Computed values

| Crystal | Space group | System | Functional | Remark | Average electron effective mass [m_e] | observed |
|---|---|---|---|---|---|---|
| CdS | P3m1, no. 156 | using the HgS cell parameters | WC | - | 0.11 | unstrained CdS (wurtzite, zincblende): electron mass = 0.21 m_e (300 K) |
| C$_6$H$_{10}$S$_6$ | C2, no. 5 | at 6 GPa | r²SCAN+D3(BJ) | - | 1.47 | - |
| C$_{18}$H$_{10}$Se$_2$ | P2$_1$/c, no. 14 | - | rVV10 | doubtful | 3.92 | - |
| SnPbCd$_2$Br$_4$I$_4$ | P$\bar{1}$, no. 2 | biaxial ε$_∥$ = +2.25%, (100) plane | r²SCAN+rVV10 | - | 0.38 | - |
| LiSeAsS | Cm, no. 8 | biaxial ε$_∥$ = +0.5%, (100) plane | GGA-PBEsol | - | 0.09 | - |
| SiNH$_6$F | R3m, no. 160 | - | r²SCAN+D3(BJ) | - | 0.61 | - |
| Na$_4$Cu$_2$I$_5$Cl | C2/m, no. 12 | - | r²SCAN | doubtful | 0.30 | - |
| C$_6$H$_5$NO$_3$ | P2$_1$/m, no. 11 | at 1 GPa | r²SCAN+D3(BJ) | - | 1.95 | - |